Computed values

Q: What does HSE06-D3(BJ)//r²SCAN+rVV10 give for the reaction HfI2* + F* + SiI4(g) → HfI3* + SiFI3(g) at a top Hf atom (originally bonded to 5 F and 1 O) on amorphous HfO2 with 6.7×10¹⁴ F atoms/cm² (1.19 nm² slab cell) (remark: not checked against measurements; a state may be metastable; one patch of a glass that a learned potential made; the surface is metastable, as it has a lower form)?
A: The ΔE_uptake of the ligand is -0.21 eV.

Q: What does rev-vdW-DF2//r²SCAN+rVV10 give for the reaction InBr* + F* + SiBr4(g) → InBr2* + SiFBr3(g) at a top In atom (originally bonded to 6 F) on (01-12)-oriented InF3 surface (1.17 nm² slab cell) (remark: not checked against measurements; a state may be metastable)?
A: The ΔE_uptake of the ligand is -0.60 eV.

Task: estimate the ωB97M-V//r²SCAN+rVV10 result for the reaction Al* + F* + Hhfac(g) → Al(hfac)* + HF(g) at a top Al atom (originally bonded to 3 F and 3 O) on F-terminated α-Al2O3(0001) (10.2 F/nm²) (rebuilt surface, 1.37 nm² simulation cell) (remark: not checked against measurements; the starting site has a lower form; the surface has many rebuilt forms, and lower ones may exist).
Answer: ΔE_uptake of the ligand -1.21 eV

Q: What does rev-vdW-DF2//r²SCAN+rVV10 give for the reaction In* + F* + HBr(g) → InBr* + HF(g) at a top In atom (originally bonded to 3 O and 3 F) on fluorinated bixbyite In2O3(111), with 3.4 F per nm² (1.78 nm² cell) (remark: not checked against measurements)?
A: The ΔE_uptake of the ligand is -0.54 eV.

Q: What does r²SCAN+rVV10 give for the reaction Al* + THF(g) → Al(THF)* at a top Al atom (originally bonded to 5 F) on α-AlF3(01-12) at its fivefold site (1.92 nm² cell) (remark: not checked against measurements)?
A: The ΔE_uptake of the ligand is -2.10 eV.

Q: What does ωB97M-V//r²SCAN+rVV10 give for the reaction Ti(acac)* + F* + Hacac(g) → Ti(acac)2* + HF(g) at a top Ti atom (originally bonded to 4 O and 2 F) on fluorinated anatase TiO2(101), with 10.3 F per nm² (1.16 nm² cell) (remark: not checked against measurements; crowded by its periodic images)?
A: The ΔE_uptake of the ligand is 0.22 eV.

Q: What does ωB97M-V//r²SCAN+rVV10 give for the reaction Ga* + F* + HCl(g) → GaCl* + HF(g) at the added Ga atom (originally bonded to 6 F) on GaF3(01-12) with a single GaF3 unit added (2.01 nm² slab cell) (remark: not checked against measurements)?
A: The ΔE_uptake of the ligand is -0.36 eV.

Task: estimate the HSE06-D3(BJ)//r²SCAN+rVV10 result for the reaction HfBr* + F* + SiBr4(g) → HfBr2* + SiFBr3(g) at the added Hf atom (originally bonded to 6 F) on HfF4(100) with a single HfF4 unit added (1.52 nm² slab cell) (remark: not checked against measurements).
Answer: ΔE_uptake of the ligand -0.33 eV

Task: estimate the r²SCAN+rVV10 result for the reaction Zr* + F* + HI(g) → ZrI* + HF(g) at a top Zr atom (originally bonded to 6 F) on β-ZrF4(100) surface (1.54 nm² slab cell) (remark: not checked against measurements).
Answer: ΔE_uptake of the ligand 0.37 eV

Task: estimate the RPBE//r²SCAN+rVV10 result for the reaction Ga(CH3)* + F* + Al(CH3)3(g) → Ga(CH3)2* + AlF(CH3)2(g) at a top Ga atom (originally bonded to 3 N and 3 F) on GaN(0001), with three F for every four top Ga atoms (1.40 nm² cell) (remark: not checked against measurements; a state may be metastable; the polar slab has an unscreened field).
Answer: ΔE_uptake of the ligand 0.90 eV

Q: What does r²SCAN+rVV10 give for the reaction Zn(acac)* + Hacac(g) → Zn(acac)2* + H* (on O) at a top Zn atom (originally bonded to 3 O) on unmodified (10-10) surface of B4-type (wurtzite) ZnO (1.34 nm² slab cell) (remark: not checked against measurements; a state may be metastable; crowded by its periodic images)?
A: The ΔE_uptake of the ligand is -1.70 eV.

Q: What does ωB97M-V//r²SCAN+rVV10 give for the reaction Co* + NMe3(g) → Co(NMe3)* at a top Co atom (originally bonded to 5 Cl) on (10-14)-oriented CoCl2 surface (1.49 nm² slab cell) (remark: not checked against measurements)?
A: The ΔE_uptake of the ligand is -1.25 eV.

Q: What does HSE06-D3(BJ)//r²SCAN+rVV10 give for the reaction Ni* + Cl* + CH3SH(g) → Ni(SCH3)* + HCl(g) at a top Ni atom (originally bonded to 5 Cl) on (10-14)-oriented NiCl2 surface (1.44 nm² slab cell) (remark: not checked against measurements)?
A: The ΔE_uptake of the ligand is 0.00 eV.

Q: What does ωB97M-V//r²SCAN+rVV10 give for the reaction Zr(acac)3* + F* + Hacac(g) → Zr(acac)4* + HF(g) at a top Zr atom (originally bonded to 6 F) on β-ZrF4(100) surface (1.54 nm² slab cell) (remark: not checked against measurements; a state may be metastable; crowded by its periodic images)?
A: The ΔE_uptake of the ligand is 0.64 eV.

Q: What does r²SCAN+rVV10 give for the reaction CoCl2* + NH3(g) → CoCl2(NH3)* at the added Co atom (originally bonded to 3 Co) on Co(0001) with an adatom (1.31 nm² cell) (remark: not checked against measurements; a state may be metastable)?
A: The ΔE_uptake of the ligand is -1.27 eV.

Q: What does rev-vdW-DF2//r²SCAN+rVV10 give for the reaction ZrI3* + F* + HI(g) → ZrI4* + HF(g) at a top Zr atom (originally bonded to already come out onto the surface, 6.4 Å from its site, and has 6 F) on ZrO2(-111) (monoclinic, fluorinated surface, 18.0 F/nm²) (rebuilt surface, 1.33 nm² simulation cell) (remark: not checked against measurements; a state may be metastable; includes a rearrangement of the surface; the surface has many rebuilt forms, and lower ones may exist; the surface is metastable, as it has a lower form)?
A: The ΔE_uptake of the ligand is 0.50 eV.

Q: What does rev-vdW-DF2//r²SCAN+rVV10 give for the reaction Mn* + CO(g) → Mn(CO)* at a top Mn atom (originally bonded to 5 Cl) on (10-14)-oriented MnCl2 surface (1.58 nm² slab cell) (remark: not checked against measurements)?
A: The ΔE_uptake of the ligand is -0.37 eV.

Task: estimate the ωB97M-V//r²SCAN+rVV10 result for the reaction Sc* + F* + SiCl4(g) → ScCl* + SiFCl3(g) at a top Sc atom (originally bonded to 6 F) on ScF3(100) at its sixfold site (1.62 nm² cell) (remark: not checked against measurements).
Answer: ΔE_uptake of the ligand -0.54 eV

Q: What does rev-vdW-DF2//r²SCAN+rVV10 give for the reaction Y(acac)* + F* + Sn(acac)2(g) → Y(acac)2* + SnF(acac)(g) at a top Y atom (originally bonded to 8 F) on (010)-oriented YF3 surface (1.66 nm² slab cell) (remark: not checked against measurements; a state may be metastable)?
A: The ΔE_uptake of the ligand is -0.07 eV.

Task: estimate the HSE06-D3(BJ)//r²SCAN+rVV10 result for the reaction LaCl3(PMe3)* + PMe3(g) → LaCl3(PMe3)2* at a top La atom (originally bonded to 6 O) on pristine hexagonal La2O3(0001) (1.20 nm² slab cell) (remark: not checked against measurements; a state may be metastable; the last uptake includes an O atom's return to its site).
Answer: ΔE_uptake of the ligand -0.64 eV

Q: What does HSE06-D3(BJ)//r²SCAN+rVV10 give for the reaction Ga(CH3COO)* + CH3COOH(g) → Ga(CH3COO)2* + H* (on O) at a top Ga atom (originally bonded to 3 O) on clean β-Ga2O3(010) surface (1.37 nm² slab cell) (remark: not checked against measurements; a state may be metastable; the surface is metastable, as it has a lower form)?
A: The ΔE_uptake of the ligand is -3.07 eV.

Q: What does r²SCAN+rVV10 give for the reaction Li(CO)* + CO(g) → Li(CO)2* at a top Li atom (originally bonded to 5 F) on (100)-oriented LiF surface (1.18 nm² slab cell) (remark: not checked against measurements; a state may be metastable)?
A: The ΔE_uptake of the ligand is 1.57 eV.

Task: estimate the HSE06-D3(BJ)//r²SCAN+rVV10 result for the reaction La* + NH3(g) → La(NH3)* at a top La atom (originally bonded to 8 Cl) on (10-10)-oriented LaCl3 surface (1.96 nm² slab cell) (remark: not checked against measurements).
Answer: ΔE_uptake of the ligand -1.22 eV

Task: estimate the HSE06-D3(BJ)//r²SCAN+rVV10 result for the reaction Si* + F* + CH3OH(g) → Si(OCH3)* + HF(g) at a top Si atom (originally bonded to 3 O and 1 F) on low-cristobalite SiO2(101) with 4.9 F per nm² (1.63 nm² slab cell) (remark: not checked against measurements).
Answer: ΔE_uptake of the ligand 0.22 eV